Computed values

* regular Si-O bond near the interface of HfO2/SiO2 on Si0.75Ge0.25(001) strained to Si, 0.5 Å into the amorphous SiO2 from interface 1, the upper (001) face of Si0.75Ge0.25 against SiO2, total charge 0, reaction: Si-O + NH3 → Si-NH2 + H-O: RPBE (remark: one path at one site in one model; the products have a lower arrangement; not checked against measurements) ΔE_FS vs. neutral site + NH3(g) 1.87 eV